Computed values

crystal; symmetry; case; method; remark; result
3C-SiC; F-43m; Ta on C's site, charge +3, Ta relaxed off the site, like an interstitial beside a vacancy, no free-carrier scattering, 1e20 defects/cm³; HSE06 (partly with r²SCAN force constants) + T-matrix and Boltzmann transport; "the same calculation in r2SCAN missed its lab check on dopants that give free carriers; the defect's scattering is probably a little low; may not be converged in the phonon mesh"; lattice thermal conductivity at 300 K with defect scattering from force-constant changes only 194 W m-1 K-1
tetragonal (P42/nmc) Hf0.5Zr0.5O2 with Ba on 9.38% of the cation sites and compensating vacancies on 4.69% of the O sites; -; stress-free, one quasi-random Zr15Hf14Ba3O61 cell; DFT (LDA); "not checked against measurements; the tetragonal cell is distorted, and is tetragonal only on average"; average ion-clamped dielectric constant ε∞ 5.26
gaseous NMe2; -; name: dimethylaminyl radical; B2GP-PLYP-D3(BJ)//ωB97X-D3(BJ); not checked against measurements; "IP_vert 9.58 eV; VEA 0.28 eV; vertical detachment energy of the anion 0.54 eV"
*WOF4 + *Si → *WOF3 + *SiF on W(110); -; -; RPBE//rev-vdW-DF2; this method puts whole depositions too far uphill; reaction energy for separately adsorbed reactants and products -1.31 eV
Mo(110), with half a layer of O in threefold hollows (2×1); -; "surface O atom (bonded to 3 Mo, and to Si of the adsorbate; 0.3 Å above the adsorbate-free surface's top heavy atom) beside reacted Si(nPr)Cl3 (split into C3H7Cl2Si (on O) and Cl (on Mo)), coverage 0.89 per nm²"; r²SCAN ΔSCF on r²SCAN+rVV10 geometries; "its lab check passed, but had no case like this; other products may be lower"; O 1s core-electron binding energy (CEBE) from EF on a scale anchored to one measured line 531.77 eV
free-standing 2H-MoTe2 monolayer with an adsorbed K atom; -; -; hybrid DFT (HSE06); "depends on the cell's size; such values missed their lab check"; "(1+/0) charge transition level above the VBM 1.00 eV; (1+/0) charge transition level below the CBM 0.56 eV; vacuum-aligned ε(+1/0) -4.21 eV"
polar orthorhombic (Pca21) ZrO2; -; stress-free, lowest unconstrained path found for polarization reversal in 32 formula units; r²SCAN+rVV10; "not checked against measurements; its saddle is one of uniform reversal"; polarization switching barrier 42.2 meV per formula unit
amorphous SiO2 with 4.1 OH/nm²; -; band of the torsion of OH bonded to Si (one mode per cell) at the reacting site after the step O-H* + Si(nPr)(OMe)3 → O-Si(nPr)(OMe)2* + MeOH, 1.5 nm² cell; rev-vdW-DF2; "not checked against measurements; one small patch, and a learned potential made the glass; the product may have lower forms; less sure, as it couples to atoms that were held"; out-of-plane IR intensity per cell 0.7 km/mol
CHCHCHCHC adsorbed on Ni/Si-terminated NiSi(010) (axes b < a < c); -; -; rev-vdW-DF2; the surface itself rearranges; "net Bader charge of the adsorbate -2.39 e; ΔWF on adsorption, 1.16 nm² per adsorbate -0.56 eV; highest harmonic vibrational frequency of the adsorbate 3076 1/cm"
amorphous gallium zinc oxide with an atomic Ga:Zn ratio of 1:1; -; "Zn atom (neighbours O at 1.91, 2.00, 2.05 and 2.16 Å; H at 1.76 Å; nearest metal Zn at 2.88 Å; 1.76 Å from the defect) at interstitial H (charge 0; as H on metal; nearest metals Zn at 1.8 Å, Zn at 1.9 Å, Ga at 2.5 Å, Ga at 3.2 Å and Zn at 3.5 Å)"; HSE06 on r²SCAN geometries; "a learned potential made the glass; the structure isn't a minimum in HSE06; this form is never the stable one in HSE06"; "s-projected atomic spin population (PAW sphere) -0.008 electrons; p-orbital spin population in the atom's PAW sphere 0.010 electrons; on-site d spin population (PAW sphere) 0.054 electrons"
MFM capacitor at V = 0 (film: Pca21 Hf0.5Zr0.5O2 (001), both electrodes: TiN (111) with Ti termination); -; 8 cation planes thick, ordered alloy, rock-salt TiN strained to fit the film, abrupt single-domain model, polarization counted from cubic fluorite; LDA on r²SCAN+rVV10 geometries; "the same calculation in r2SCAN+rVV10 missed its lab check; includes any change in the interface's bonding"; ΔΦB for electrons (P away from electrode − P toward electrode) 0.26 eV
H2S on a clean Si(111) slab with a (2×2) adatom–rest-atom structure; -; coverage 0.65 per nm², reacted: split into SH (on Si) and H (on Si), 1 S-H bond opened; RPBE-D3//r²SCAN+rVV10; "the same calculation in r2SCAN+rVV10 missed its lab check; other products may be lower"; reactive adsorption energy from the gas (negative if exothermic) -2.01 eV
bond scission in Al(CH3)2Cl* forming Al(CH3)2* + Cl* on Al-terminated θ-CuAl2(001) after preadsorption of 10.9 N atoms nm⁻²; -; 1.46 nm² cell; rev-vdW-DF2; "this method missed its lab check on clean surfaces' barriers; the surface itself rearranges; may include a further rebuilding of the surface; any barrier to entering the layer is left out"; saddle-point energy with respect to the gaseous reactant -1.31 eV
CH2C(O)CHC(CH2)O* → CH2C(O)CHC(CH)O* + H* on Ru(0001) precovered with 3.9 CO/nm²; -; 1.02 nm² cell; rev-vdW-DF2; -; "d(C–H) at the transition state for the bond being cleaved 1.68 Å; magnitude of the imaginary frequency at the transition state in the rigid-slab approximation 746 1/cm; Q_ads^TS (Bader, net) -1.15 e; zero-point energy contribution to the forward activation barrier -0.18 eV"
Pt; Fm-3m, No. 225; γ-line for a rigid shift of 1/6[11-2] on the (111) plane, beside an intrinsic fault, as in twinning; PBEsol on r²SCAN geometries; not checked against measurements; "unstable stacking energy measured from the perfect lattice, with relaxation only perpendicular to the slip plane 438 mJ/m²; generalised planar fault energy at full slip, measured from the fault-free crystal, with relaxation restricted to the normal direction 324 mJ/m²"
amorphous MoO3 slab with a surface OH density of 4.1 per nm², modeling the native oxide on molybdenum; -; "tricarbonyl(trimethylenemethane)ruthenium adsorbed on a full inhibitor layer of (dimethylamino)trimethylsilane (bound by SiMe3(NMe2) + H* → SiC3H9* + C2H7N; 2.7 per nm²), 1.46 nm² cell"; transition-state theory on r²SCAN+rVV10; "not checked against measurements; one patch of a glass that a learned potential made; with estimated vibrations"; log10 of the rate coefficient for molecular desorption in s⁻¹ at 150 °C 12.8
reaction SiCl3N(CH3)2* → N(CH3)2* + SiCl3* on Si/Ti-terminated C54-TiSi2(131) (axes a < b < c); -; -; harmonic transition-state theory on rev-vdW-DF2; "this method missed its lab check on barriers; only an estimate, as no saddle converged; further bonds break past the saddle"; "log10(kf/s⁻¹) at 200 °C 3.7; log10(kf/s⁻¹) at 300 °C 5.4; log10(kf/s⁻¹) at 400 °C 6.6; log10 kb (s⁻¹ per site, unit coverages) at 300 °C -10.3; log10 of the reactive sticking probability at 300 °C -3.2"
m-HfO2; -; N-H pair (N_{i}–H_{i}), charge 0; DFT (r2SCAN); "such values missed their lab check, which had only other elements; the frozen core may make Hf's shifts 10 to 20% too large"; "defect-induced change in the 4f binding energy of one hafnium atom 2.3 Å from the center of the defect (initial-state model, relative to the perfect crystal) 0.10 eV; defect-induced change in the 4f binding energy of one hafnium atom 2.5 Å from the center of the defect (initial-state model, relative to the perfect crystal) 0.04 eV; defect-induced change in the 4f binding energy of one hafnium atom 2.7 Å from the center of the defect (initial-state model, relative to the perfect crystal) 0.14 eV; initial-state Hf 4f core-level shift (CLS) in binding energy vs. pristine bulk, mean over 2 atoms 2.9 Å from the defect centre 0.07 eV; defect-induced change in the 4f binding energy of one hafnium atom 3.0 Å from the center of the defect (initial-state model, relative to the perfect crystal) 0.01 eV"
amorphous Si3N4 with 4.3 NH2 and 4.3 NH per nm²; -; (1,3-cyclohexadiene)(p-cymene)ruthenium adsorbed, 1.16 nm² cell; transition-state theory on r²SCAN+rVV10; "not checked against measurements; one patch of a glass that a learned potential made; the slab has a lower form"; "Arrhenius activation energy Ea,des for desorption of the intact molecule, T = 250 °C 0.92 eV; log10(A_des / s⁻¹) for molecular desorption at 250 °C 18.3; log10 of the rate coefficient for molecular desorption in s⁻¹ at 150 °C 7.3; log10 of the rate coefficient for molecular desorption in s⁻¹ at 250 °C 9.5; log10 of the rate coefficient for molecular desorption in s⁻¹ at 350 °C 10.9; log10 of the rate coefficient for molecular desorption in s⁻¹ at 450 °C 11.9"
AlN(0001) with three NH2 and one NH3 per four surface Al atoms; -; MoCl5 adsorbed, 1.00 nm² cell, gas at 10 Pa; transition-state theory on optB88-vdW//r²SCAN+rVV10; "not checked against measurements; includes a surface proton's move; the polar slab has an unscreened field"; log10(θ) at adsorption-desorption equilibrium for the intact molecule, 250 °C, reactions ignored -4.4
homogeneous gas reaction in which Co(CO)3 oxidatively adds N2H4 to afford Co(NH2)2(CO)3; -; -; PW6B95-D3(BJ)//ωB97X-D3(BJ); the same calculation in ωB97M-V missed its lab check on transition metals' reaction enthalpies; reaction enthalpy ΔHr (298 K) -57.2 kJ/mol
gas-phase reaction Al(C2H5)2(CH3O) → Al(C2H5)(CH3O)(CH2) + CH3; -; -; RPBE//PBE0-D3(BJ); not checked against measurements; heat of reaction, ΔH, at 298 K 310.1 kJ/mol
a-InGaZnO4 (cooling rate 270 K/ps); -; "O atom (bonded to 2 Ga and 1 Zn; 3.64 Å from the defect) at an O vacancy (charge +2; the missing O was bonded to 1 In and 2 Zn; nearest metals Zn at 2.6 Å, Zn at 2.7 Å, In at 3.1 Å, Zn at 3.5 Å and Ga at 3.6 Å)"; DFT (r2SCAN); "not checked against measurements; a learned potential made the glass; includes a lasting rearrangement of the glass; without the cell's charged background, about 0.2 eV higher per unit of positive charge; with the core hole its sign may differ"; "initial-state chemical shift of the O 1s binding energy from its mean in the defect-free film 0.64 eV; initial-state oxygen 1s core-electron binding energy minus that of the same atom without the defect 0.43 eV"
amorphous indium zinc oxide with an atomic In:Zn ratio of 1:1; -; "In atom (bonded to 6 O; 2.57 Å from the defect) at interstitial H (charge -1; as a hydroxyl; nearest metals In at 2.6 Å, In at 2.6 Å, Zn at 2.7 Å, In at 2.7 Å and In at 2.9 Å)"; DFT (r2SCAN); "such values missed their lab check, which had only other elements; a learned potential made the glass; it may ionize in a larger cell; metals trap two of the electrons, and in HSE06 such forms are almost never as stable as charge +1"; "indium-115 quadrupolar coupling C_Q 250 MHz; ηQ 0.67"